First-principles data

crystal, space group, system, method, remark, result
SrPdRhGe2, P4/nmm, "neutral N interstitial, 30-atom cell, from the pure elements", DFT-HSE06, doubtful: it includes the strain energy of another functional's geometry, formation energy E_f 1.16 eV
In2Ga2Se3Te, Pm, "two-dimensional crystal, 3 ML", r2SCAN+D3(BJ), -, cleaving energy 0.20 J/m²
MgLaRhSi2 (100) surface, I-4m2, d_slab = 4.1 Å, HISS, -, electronic density of states near the Fermi level (within about 0.2 eV) 0.522 states/eV per atom
Y5InSe4 (100) surface, I4/m, d_slab = 9.2 Å, DFT-PBEsol, -, electronic density of states near the Fermi level (within about 0.2 eV) 0.436 states/eV per atom
Hf2Mn3Ge4, Fmmm, -, DFT-r2SCAN, -, electronic density of states near the Fermi level (within about 0.4 eV) 0.341 states/eV per atom; spin polarization around the Fermi energy 12.66 %; maximum site-projected spin moment 2.496 μ_B
Ba2LaFeO6, Fm-3m, -, HLE16, not the ground state; doubtful, average electron effective mass 0.41 m₀
RhAg2F8, C2/m, -, DFT-r2SCAN, -, electronic density of states near the Fermi level (within about 0.4 eV) 0.533 states/eV per atom; spin polarization around the Fermi energy -35.98 %; maximum site-projected spin moment 0.954 μ_B
SrSbS2I (110) surface, P2_1/m, d_slab = 4.2 Å, DFT-HSE06, -, calculated electronic band gap 3.08 eV